Formula	System	Method	Remark	Thermochemical onset at 0 K [eV]
gas-phase dissociative electron attachment e⁻ + ReO2Me → Re(O)Me⁻ + O	-	B2GP-PLYP-D3(BJ)//ωB97X-D3(BJ)	not checked against measurements; a ground state's spin is unsure	6.11
gas-phase dissociative ionization e⁻ + C6F5 → C6F4 (SMILES Fc1c#cc(F)c(F)c1F) + F⁺ + 2 e⁻	parent molecule: pentafluorophenyl radical	ωB97M-V//ωB97X-D3(BJ)	not checked against measurements	21.35
the gas-phase dissociative electron attachment e⁻ + PH2(NHMe) → PH(NHMe)⁻ + H	-	B2GP-PLYP-D3(BJ)//ωB97X-D3(BJ)	not checked against measurements	2.54
dissociative electron capture by gaseous ScCl2 to give ScCl⁻ and atomic chlorine	-	PBE0-D3(BJ)//ωB97X-D3(BJ)	not checked against measurements	3.83
reaction Nb(NH2)2(g) + e⁻ → Nb(NH2)(g) + NH2⁻(g)	-	CCSD(T)//ωB97X-D3(BJ)	not checked against measurements	3.36
gas-phase dissociative electron attachment e⁻ + SiMe3(NCO) → SiMe2(NCO) + CH3⁻	-	PBE0-D3(BJ)//ωB97X-D3(BJ)	not checked against measurements	3.89
the gas-phase dissociative ionization e⁻ + AlBr3(PMe3) → AlBr3 + PMe3⁺ + 2 e⁻	-	ωB97M-V//ωB97X-D3(BJ)	not checked against measurements	9.36
gas-phase ion-pair formation e⁻ + AlH2(tBu) → AlH(tBu)⁺ + H⁻ + e⁻	-	ωB97M-V//ωB97X-D3(BJ)	not checked against measurements	9.12
gas-phase dissociative ionization e⁻ + InMe2(OiPr) → InMe2 + OiPr⁺ (rearranged) + 2 e⁻	-	r2SCAN-D4//ωB97X-D3(BJ)	not checked against measurements	8.93
reaction AlCl2(OSiH3)(g) + e⁻ → AlCl(OSiH3)⁺(g) + Cl⁻(g) + e⁻	-	ωB97M-V//ωB97X-D3(BJ)	not checked against measurements	8.85
the gas-phase dissociative ionization e⁻ + RuEt(CO) → RuEt + CO⁺ + 2 e⁻	-	CCSD(T)//ωB97X-D3(BJ)	not checked against measurements; a species has a lower, rearranged form	16.38
gas-phase dissociative electron attachment e⁻ + GaEt → Ga + C2H5⁻	-	r2SCAN-D4//ωB97X-D3(BJ)	not checked against measurements	2.65